According to RPBE, Co on Al's site in L12 Al3Sc (space group Pm-3m) (remark: not checked against measurements) has a lowest eigenvalue of the elastic dipole tensor (positive for lattice expansion) of -4.1 eV, a P2, elastic dipole tensor eigenvalue with P1 ≤ P2 ≤ P3 (positive for expansion) of -2.8 eV and a largest eigenvalue of the defect force-dipole tensor (positive when the defect expands the lattice) of -2.8 eV. According to r2SCAN + T-matrix and Boltzmann transport, a F substitutional on N in zinc blende BN (defect charge +1, spin moment 1 μB, 1×10²⁰ defects per cm³, phonon-electron scattering not included) (remark: this method missed its lab check on dopants that give free carriers; the defect's scattering is probably a little low; leaves out scattering by the defect's spin or reorientation; rough, as an atom is too loosely held to be harmonic) has a κL at 200 K of 377 W/mK, a κL at 400 K of 292 W/mK and a κL at 600 K of 250 W/mK. At the r2SCAN meta-GGA level, Sc-substituted wurtzite GaN (58.3% cation-site substitution) (no applied stress, one SQS realization with cell contents Sc28Ga20N48) (remark: not checked against measurements) shows a c-axis longitudinal acoustic velocity with piezoelectric stiffening of 6.49 km s⁻¹. According to harmonic transition-state theory on RPBE//rev-vdW-DF2, CH3C(CH3)OH(a) → CH3C(CH3)O(a) + H(a) on the Mo(110) facet has a lg(k_fwd/s⁻¹) at 200 °C of 8.2, a lg(k_fwd/s⁻¹) at 300 °C of 9.0, a lg(k_fwd/s⁻¹) at 400 °C of 9.6 and a 300 °C reverse rate constant per site at unit coverages, log10(k/s⁻¹) of -3.6. At the HSE06-D3(BJ)//r2SCAN+rVV10 level, the etch step (*Si)2(*SiF)CF + F2(g) → (*Si)(*SiF)CF2 + *SiF (F2 breaking the C-Si back bond; C in place of the reacting Si atom) on dimerized Si(100)-(2×1) with one terminal Si-F bond per dimer atom (1.18 nm² surface cell) (remark: not checked against measurements) shows an E(product) − E(separated reactants) of -5.33 eV. At the transition-state theory on optB88-vdW//r2SCAN+rVV10 level, the reaction BuSH → SBu* + H* (by S-H scission, opening one of the surface's Si-N bonds; BuSH = butanethiol) on amorphous Si3N4 with F and NH surface densities of 4.3 and 4.3 nm⁻², respectively (1.16 nm² supercell, gas pressure 10 Pa) (remark: r2SCAN+rVV10 missed its lab check on sticking probabilities; its edge-sharing tetrahedra may be unusually reactive; one patch of a glass that a learned potential made; the product can fall back, so it assumes a further step that takes 1 s; the slab has a lower form) shows a log10 of the site-normalized net reaction rate in s⁻¹ at 150 °C, with competing channels neglected of -6.0, a log10 of the site-normalized net reaction rate in s⁻¹ at 250 °C, with competing channels neglected of -7.4, a log10 of the site-normalized net reaction rate in s⁻¹ at 350 °C, with competing channels neglected of -8.4 and a log10 of the site-normalized net reaction rate in s⁻¹ at 450 °C, with competing channels neglected of -9.0. At the r2SCAN meta-GGA level, S substituting for Ni at the metastable form of the coincidence interface of NiAl(110) with N-terminated wurtzite AlN(000-1) (substituting on the most open Ni site, one solute atom per 0.93 nm², matched at 8:11 surface cells, rotated by 12.4°, AlN strained by 3.7% and -2.7%) (remark: not checked against measurements; an idealized interface, with no sites tried inside the AlN; the clean interface may be only metastable; a lower, rearranged form isn't counted) shows a solute binding energy relative to a substitutional site in bulk NiAl, negative if bound of -2.87 eV. At the HSE06 hybrid DFT level, LuHCl (space group No. 166) (geometry optimized at the r²SCAN level) (remark: without dispersion, so weakly bound layers or chains may lie too far apart) shows a resistivity–mean free path product for transport along a, constant-λ approximation of 63.2 ×10⁻¹⁶ Ω m², a ρλ along the c axis at constant λ of 1070 ×10⁻¹⁶ Ω m² and a resistivity-mean free path product ρλ in the constant-λ approximation (from the orientationally averaged conductivity) of 92.1 ×10⁻¹⁶ Ω m². According to DFT (PBEsol), a single Ir adatom on Rh(111) under 3% of biaxial tension (remark: not checked against measurements; functionals disagree on its spin) has an adatom migration barrier for hopping in the most favorable direction of 0.494 eV. At the scalar-relativistic r2SCAN level, an isolated pair of neutral Cr and Ge atoms (lowest electronic state found, the interaction energy over the bare nuclei's repulsion) (remark: not checked against measurements) shows a screening function χ at an internuclear separation of 2 Å of -0.000126 and a screening function χ at an internuclear separation of 2.2 Å of -0.000255. According to PBE0-D3(BJ), the gas-phase reaction AlF2Cl → AlFCl + F (remark: not checked against measurements) has a bond strength as the dissociation enthalpy at T = 298 K of 615.3 kJ mol⁻¹ and an entropy change of the reaction at 298 K and 1 bar of 143 J/(mol K). At the r2SCAN + T-matrix and Boltzmann transport level, Si at an interstitial site in alpha-Al2O3 (space group No. 167) (charge state +4, free-carrier scattering neglected, defect concentration 1 × 10²⁰ cm⁻³, T = 300 K, RTA) (remark: this method missed its lab check on dopants that give free carriers; the defect's scattering is probably a little low) shows a frequency below which phonons contribute 50% of κL of 3.8 THz and a phonon mean free path ℓ at which the normalised accumulated κ is 50% of 73 nm.